Computed values

Within DD-PBE0, chlorine substituting for oxygen in amorphous InGaZnO4 (on a threefold-coordinated O site with Ga (1.83, 1.85 Å) and Zn (1.96 Å) neighbors in the pristine host) (remark: a learned potential made the glass; not checked against measurements; one site in one model; the ion has left its site, so it's more like an interstitial near a neutral vacancy) is found to have an E_CBM - E(+/-) of -0.39 eV.